At the r2SCAN+rVV10 level, tetragonal Cs1 N4 Ta1 W1 (#82) shows a crystal density of 5.66 g/cm³, an E$_{compound}$ − E$_{competing}$ phases of 47 meV atom⁻¹ and an atomisation energy per atom of 6.10 eV/atom.